First-principles data

Within ωB97M-V//r²SCAN+rVV10, the reaction O-H* + HfCl4 → O-HfCl3* + HCl at a full inhibitor layer of aniline (bound by aniline + OH* → C6H6N* + H2O; 4.6 per nm²), less one molecule per cell, on hydroxylated monoclinic HfO2(-111), with 2.3 terminal OH and 2.3 bridging OH per nm² (1.31 nm² cell) (remark: not checked against measurements) is found to have an apparent activation energy relative to the separated reactants of -0.03 eV, an activation energy from the adsorbed state of 0.73 eV, a ΔE_TS = E_TS(with inhibitor) − E_TS(without inhibitor), best site on each surface of 2.57 eV, a final-state energy with products adsorbed, relative to reactants at infinite separation of -0.12 eV and a reaction energy to the fully separated products, referenced to the separated reactants of -0.64 eV.